DFT results

Cr3AlFe5Ni3O15N (space group Cm) | r2SCANh | energy gap at the r²SCANh level 2.19 eV | offset of the lowest direct bandgap above the fundamental bandgap with the r2SCANh hybrid functional 0.22 eV
Sr5PtC2S2 (space group Cm) | DFT-r2SCAN | ρ_calc 4.23 g/cm3 | E_hull (compound itself excluded from the hull) 79 meV atom⁻¹ | energy of cohesion 4.75 eV per atom | total DOS at the Fermi energy 0.19 per eV per atom
GaZnSe2 (space group P-3m1) | r2SCAN+rVV10 | volume per atom 22.4 Å³/atom
Ti3Cu4O8 (space group P2/m), element: Li | the filling of voids (a learned potential's choice of filling) | number of Li atoms inserted per formula unit 1
Ni3Zr (space group Pmmn) | DFT-r2SCAN | ΔHf -0.39 eV per atom
Hf2NiGeTe5 (space group Cmcm) | r2SCAN+rVV10 | ρ_calc 7.66 g/cm3 | E_hull (compound itself excluded from the hull) 155 meV atom⁻¹ | energy of cohesion 4.45 eV per atom
Ag3Ge2 (space group Cmcm) | DFT-r2SCAN | volume per atom 19.4 Å³/atom
Mn3VZr2 (space group P63/mmc), double counting: fixed, bands: r2scan, kelvin: 600 | r2SCAN+DMFT at 600 K with a fixed double counting | relative DMFT spectral weight of the magnetic ions at the poorer gap edge (taken as 0 for no gap or a gap set by a wide band) 0.00 %
CaMg2Te3 (space group Pnma) | DFT-r2SCAN | volume per atom 33.4 Å³/atom
Ni2GaAlS5 (space group R3m) | r2SCAN+rVV10 | ΔHf -0.80 eV per atom
Fe11ZnBiO19 (space group P63mc) | r2SCAN+U | ΔHf -1.64 eV per atom
AlGa2ScO6 (space group R3) | DFT-r2SCAN | net magnetization 0.00 Bohr magnetons per atom